Formula, Symmetry, Functional, Result
KSr(CO₃)F, P6̄m2, r2SCAN, ∂Eg/∂p 55.5 meV/GPa; computed V(dE_g/dV) -2.78 eV; computed hydrostatic deformation potential of the lowest direct gap (dE/d ln V) -2.78 eV; K 50.0 GPa
Pd₃As₂S₈, P3̄m1, r2SCAN+rVV10, ∂Eg/∂p -190 meV/GPa; computed V(dE_g/dV) 3.95 eV; computed hydrostatic deformation potential of the lowest direct gap (dE/d ln V) 3.71 eV; K 20.8 GPa
NaPF₆·H₂O, Pnna, r2SCAN, ∂Eg/∂p 32.2 meV/GPa; computed V(dE_g/dV) -0.39 eV; computed hydrostatic deformation potential of the lowest direct gap (dE/d ln V) -0.39 eV; K 12.0 GPa
MgCoPdO₄, Imma, r2SCAN+U, "∂Eg/∂p -2.8 meV/GPa; computed V(dE_g/dV) 0.46 eV; computed hydrostatic deformation potential of the lowest direct gap (dE/d ln V) 0.46 eV; relative change in magnetic moment per unit volumetric strain, (dM/M)/(dV/V) -0.06; K 160 GPa"
HAsTeO₅, P2₁/c, r2SCAN+rVV10, ∂Eg/∂p 3.6 meV/GPa; computed V(dE_g/dV) -0.14 eV; computed hydrostatic deformation potential of the lowest direct gap (dE/d ln V) -0.69 eV; K 39.6 GPa
BaLaAuTeSe₂, Cmcm, r2SCAN+rVV10, ∂Eg/∂p 18.1 meV/GPa; computed V(dE_g/dV) -0.69 eV; computed hydrostatic deformation potential of the lowest direct gap (dE/d ln V) -1.07 eV; K 38.1 GPa
Ag2Mn(BO3)2, R-3, r2SCAN+U, "∂Eg/∂p 7.3 meV/GPa; computed V(dE_g/dV) -0.92 eV; computed hydrostatic deformation potential of the lowest direct gap (dE/d ln V) -0.72 eV; relative change in magnetic moment per unit volumetric strain, (dM/M)/(dV/V) 0.49; K 127 GPa"
Sr₄BiO₇, P2₁, r2SCAN, "∂Eg/∂p 1.6 meV/GPa; computed V(dE_g/dV) -0.14 eV; computed hydrostatic deformation potential of the lowest direct gap (dE/d ln V) -0.14 eV; relative change in magnetic moment per unit volumetric strain, (dM/M)/(dV/V) 0.05; K 84.8 GPa"